Calculated properties

Formula; Space group; Functional; Result
La5PdGe2; Pbam; r2SCAN meta-GGA; "occupation n_4s per Ge atom 1.4; occupied Ge 4s band centre relative to EF -7.78 eV; occupation n_4p per Ge atom 3.0; occupied Ge 4p band centre relative to EF -1.60 eV"
Sc6AgIn5; Cmmm; r2SCAN meta-GGA; "plasma energy ħω_p 3.02 eV; square root of the mean-square Fermi velocity 3.68 ×10⁵ m/s; figure of merit ρ0λ 22.6 ×10⁻¹⁶ Ω m²; smallest intraband plasma frequency 2.57 eV; maximum plasma frequency 3.32 eV; ρλ product along the best axis 20.3 ×10⁻¹⁶ Ω m²"